DFT results

Compound, Case, Functional, Remark, Result
"α-cristobalite SiO2(101) with 4.9 single silanols per nm², after adsorbing 4.9 HF per nm²", 1.63 nm² cell, r²SCAN+rVV10, -, "HOMO level of the slab relative to vacuum -7.99 eV; lowest empty electronic level of the slab, measured from vacuum -2.30 eV"
NH₂- and H-passivated Si(100)-(2×1) with one of each on every dimer and the NH₂ groups lined up on a single side of the row, "inhibitor layer of aniline (bound by aniline → C6H6N* + H*, opening a bond of the surface), supercell area 1.18 nm², surface density 0.8 molecules per nm²", r²SCAN+rVV10, this layer may not form, E_HOMO − E_vac of the slab -4.47 eV; energy of the slab's lowest empty electronic level with the vacuum level at zero -2.90 eV